Computed values

Co2SeS [P-3m1]; r2SCAN+rVV10; volume 13.2 Å³/atom
Sn₅Ge₆C [No. 156]; MS2; 589 nm reflectivity 43.45 %; refractive index at 589 nm 4.080; k at 589 nm 1.748; refractive index at 193 nm 0.726; k at 193 nm 2.286
Ti₂SnSe₆ [No. 162]; rev-vdW-DF2; DOS within ~0.2 eV of EF 0.403 states/eV per atom
ordered MoS₀.₅Se₁.₅ [No. 6], with the lattice vectors of Hf₂SSe₃; HSE06; calculated Eg 0.00 eV
1T-TiSeS [P3m1]; rev-vdW-DF2; incompressibility 38 GPa
Y2CuAl [P4/mmm]; HSE12; DOS within ~0.2 eV of EF 0.419 states/eV per atom; average Fermi velocity 5.844 10⁵ m/s
CaCdMo₂O₈ [No. 82]; LDA (remark: doubtful); hole effective mass (harmonic mean over directions) 2.258 m_0
ordered Zr₀.₅Ti₀.₅PdSi [No. 160], (112̄0) biaxial strain, ε = +0.8%; r2SCAN+rVV10 (remark: doubtful); conduction-band effective mass 0.98 m_0
GaBN₂ [No. 156]; r2SCAN+rVV10; density 3.736 g cm⁻³; average nearest-neighbor distance 1.690 Å; lattice parameter a 2.885 Å; lattice constant c 20.08 Å; Ga-site bond length averaged over the 3 nearest neighbours 1.714 Å
B₆As₅Sb [No. 8], (001) biaxial strain, ε∥ = +2%, ε⊥ = 0; HSE06; calculated Eg 1.44 eV
FeCo₂PtN [No. 123], under an applied pressure of 12 GPa; rMS-RPBEl; calculated Eg 0.00 eV
PdCuAsO [P4/nmm]; PBEsol; volume 16.3 Å³/atom